First-principles data

r2SCAN+rVV10 gives the (121) surface of BeCdGe2As4 [I-4] a surface energy of 0.81 J m-2.
r2SCAN meta-GGA gives the (10-12) surface of V2AlN [P63/mmc] a surface energy of 2.08 J m-2.
r2SCAN meta-GGA predicts that a Ti4Ga2AlGe5(114) slab [I-4m2, no. 119] has a surface energy of 1.50 J m-2.
r2SCAN meta-GGA predicts that a Ga8BiAs7(111) slab [F-43m, no. 216] (remark: may be polar) has a surface energy of 0.88 J m-2.